Computed values

The Si_Ga-N_As complex in zinc-blende gallium arsenide (charge -1, Cs symmetry, local vibrational mode: the 4th highest of 5) was studied in r²SCAN, where its fraction of the mode's kinetic energy localized on the defect's Si atom equals 0.65, its kinetic energy distribution (KED) fraction for one gallium atom 2.49 Å from the defect's silicon equals 0.10, its kinetic energy fraction of the mode localized on the larger contributor of the 2 Ga neighbors at 1.97 Å from the defect N equals 0.06, its lower of the kinetic energy distribution (KED) fractions for the 2 gallium atoms 1.97 Å from the defect's nitrogen equals 0.06, its fraction of the mode's kinetic energy localized on the defect's N atom equals 0.04 and its kinetic energy distribution (KED) fraction for the more strongly contributing of 2 As atoms located 2.59 Å from the defect Si equals 0.02.
The F_i-Mg_Si complex in 4H-silicon carbide (4H polytype, charge -1, C1 but nearly Cs symmetry, local vibrational mode: the 5th highest of 6 found about its light atoms, mostly of atoms other than the defect's F and Mg, in a phonon gap) was studied in r²SCAN (remark: the structure changed as it relaxed; further local modes may be missing), where its kinetic energy fraction of the mode localized on the larger contributor of the 2 C neighbors at 2.03 Å from the defect Mg equals 0.39, its fraction of the mode's kinetic energy localized on the defect's Mg atom equals 0.09, its kinetic energy distribution (KED) fraction for one carbon atom 2.08 Å from the defect's magnesium equals 0.09, its lower of the kinetic energy distribution (KED) fractions for the 2 carbon atoms 2.03 Å from the defect's magnesium equals 0.07, its kinetic energy distribution (KED) fraction for one silicon atom 2.57 Å from the defect's magnesium equals 0.06 and its kinetic energy distribution (KED) fraction for one carbon atom 2.31 Å from the defect's magnesium equals 0.06.
The P_In-P_In complex in zinc-blende indium phosphide (charge -2, C1 symmetry, local vibrational mode: the 2nd highest of 10 found about its light atoms) was studied in r²SCAN (remark: further local modes may be missing), where its fraction of the mode's kinetic energy on one of the two P atoms of the defect equals 0.53, its squared amplitude of the mode's normalized mass-weighted eigenvector on one P atom 2.22 Å from the defect's P equals 0.21, its squared amplitude of the mode's normalized mass-weighted eigenvector on one P atom 2.17 Å from the defect's P equals 0.14, its mode kinetic energy fraction on the second of the defect's two P atoms equals 0.10 and its displacement angle θ relative to ⟨111⟩ (one P of the two in the defect) equals 4 deg.
The Ta_W-O_Se complex in 2H-tungsten diselenide (2H polytype, at the measured lattice, charge -1, Cs symmetry, local vibrational mode: the 4th highest of 4, mostly of atoms other than the defect's O, in a phonon gap) was studied in r²SCAN, where its kinetic energy distribution (KED) fraction for one tantalum atom 2.08 Å from the defect's oxygen equals 0.22, its kinetic energy fraction of the mode localized on the larger contributor of the 2 W neighbors at 2.07 Å from the defect O equals 0.20, its lower of the kinetic energy distribution (KED) fractions for the 2 tungsten atoms 2.07 Å from the defect's oxygen equals 0.20 and its squared amplitude of the normalized mass-weighted eigenvector on a Se atom close to the defect equals 0.06.
Within r²SCAN, N on O's site next to N on O's site in hexagonal La2O3 (space group P-3m1) (charge +2, at a 6-fold site of O and a 4-fold site of O, Cs symmetry, local vibrational mode: the only one, mainly a stretch of N-N) is found to have a mode kinetic energy fraction on the second of the defect's two N atoms of 0.51, a fraction of the mode's kinetic energy on one of the two N atoms of the defect of 0.49 and a tilt of the oscillation direction away from the c-axis for the other N atom of the defect complex of 56 deg.
Within r²SCAN, Si_Ga in CuAu-type In0.5Ga0.5As (In and Ga in alternate (001) planes (the real alloy is mostly random), charge +1, D2d symmetry, local vibrational mode: the 2nd highest of 2) is found to have a fraction of the mode's kinetic energy localized on the defect's Si atom of 0.81, a proportion of the vibrational mode's kinetic energy carried by an As neighbour 2.41 Å away from the Si of the defect (greatest share of 4 such neighbours) of 0.04, a proportion of the vibrational mode's kinetic energy carried by an As neighbour 2.41 Å away from the Si of the defect (2nd greatest share of 4 such neighbours) of 0.04, a kinetic energy distribution (KED) fraction for the 3rd most contributing of 4 As atoms located 2.41 Å from the defect Si of 0.04, a proportion of the mode's vibrational kinetic energy localized on one As neighbor 2.41 Å from the Si of the defect (4th highest of 4 such neighbors) of 0.04 and an angle of the mode eigenvector to the crystallographic c axis at the defect's silicon atom of 2 deg.
Within r²SCAN, the Ti_Mg-B_Mg complex in B1 magnesium oxide (charge +1, C1 symmetry, local vibrational mode: the highest of 4, mainly a stretch of O-B) is found to have a fraction of the mode's kinetic energy localized on the defect's B atom of 0.74, a fraction of the mode's kinetic energy on one O atom 1.39 Å from the defect B atom of 0.18, a kinetic energy distribution (KED) fraction for the more strongly contributing of 2 O atoms located 1.41 Å from the defect B of 0.03, a fraction of the mode's kinetic energy on an O atom 1.41 Å from the defect's B (smaller fraction of 2 such atoms) of 0.03 and an angle between ⟨111⟩ and the displacement of the defect B atom of 19 deg.